Computed values

Calculations on Ge grain-boundary diffusion in the Σ = 11 (113)[1-10] symmetric tilt GB of FCC Rh with r²SCAN (remark: this method missed its lab check) yield a ΔE_sub of Ge relative to the most stable Ge state there of 0.00 eV, an energy difference between the substitutional Ge–vacancy pair on Rh sites and the most stable state of Ge there of 1.32 eV and an energy difference between the Ge interstitial or interstitialcy and the most stable state of Ge there of 2.13 eV.